Computed values

We ran HSE on a Si dangling bond (backed by two Si and one O) with added CH3 near the interface of HfO2/SiO2 on Si(001) (0.6 Å into the silicon from its upper (001) interface with SiO2 (interface 1)) (remark: one site in one model; the site was built around H, so may be tight; a lower structure may be missing; not checked against measurements) and found that its passivation reaction energy (negative if exothermic) exchanging atoms with graphite and H2 molecules (Fermi level at mid-gap of Si) is -1.63 eV and its energy change on passivation by CH4, giving off 1/2 H2, with the Fermi level at the centre of the silicon band gap (negative if energy is released) is -0.26 eV.
When a Si dangling bond (backed by three O) with added CH3 near the interface of SiO2 on Si(001) (3.1 Å into the a-SiO2 from interface 1) is calculated with HSE (remark: one site in one model; the site was built around H, so may be tight; a lower structure may be missing; not checked against measurements), the passivation reaction energy (negative if exothermic) exchanging atoms with graphite and H2 molecules (Fermi level at mid-gap of Si) is -3.10 eV and the energy change on passivation by CH4, giving off 1/2 H2, with the Fermi level at the centre of the silicon band gap (negative if energy is released) is -1.73 eV.
We ran r²SCAN on a Si dangling bond (backed by two Ge and one O) with added CH3 near the interface of HfO2/SiO2 on Si0.75Ge0.25(001) strained to Si (d = 0.4 Å from interface 4 into Si0.75Ge0.25, lower Si0.75Ge0.25(001)/SiO2 interface) (remark: one site in one model; the site was built around H, so may be tight; a lower structure may be missing; not checked against measurements) and found that its passivation reaction energy (negative if exothermic) exchanging atoms with graphite and H2 molecules (Fermi level at mid-gap of Si0.75Ge0.25) is -2.33 eV and its passivation reaction energy (negative if exothermic) from CH4, releasing 1/2 H2 (Fermi level at mid-gap of Si0.75Ge0.25) is -1.09 eV.